{"compound": "InGaZnO4 quenched into the amorphous state at 270 K ps⁻¹", "system": "O atom (bonded to 1 In and 2 Zn; 3.49 Å from the defect) at interstitial H (charge +1; as a hydroxyl; nearest metals In at 2.4 Å, In at 2.6 Å, Zn at 2.8 Å, Zn at 2.8 Å and Ga at 2.8 Å)", "method": "LAK on r2SCAN geometries", "remark": "such values missed their lab check; a learned potential made the glass", "electric quadrupole coupling constant C_Q of the O-17 nucleus [MHz]": 2.39}
{"compound": "amorphous indium gallium zinc oxide with an atomic ratio of In:Ga:Zn = 1:3:2", "system": "O atom (bonded to 2 Ga and 2 Zn at 1.89 to 2.19 Å), quenched sample no. 5, free of defects", "method": "HSE06 on r2SCAN geometries", "remark": "such values missed their lab check; a learned potential made the glass; the sign means little, as η is near 1", "electric quadrupole coupling constant C_Q of the O-17 nucleus [MHz]": -1.68}